DFT results

| Compound | System | Theory | Remark | Most stable charge state for EF at the valence band maximum of orthorhombic Hf0.5Zr0.5O2 [e] | Lowest-energy charge state with the Fermi level at the conduction-band minimum of orthorhombic Hf0.5Zr0.5O2 [e] |
|---|---|---|---|---|---|
| H_i near the o-Hf0.5Zr0.5O2(100)/a-SiO2 interface | 2.7 Å into the amorphous SiO2 from interface 2, bonded to 1 O at charge +1, bonded to 1 Si + 1 Zr at charge -1 | DFT (r2SCAN) | one site in one model; shallow levels aren't counted; its depth differs with its charge | 1 | -1 |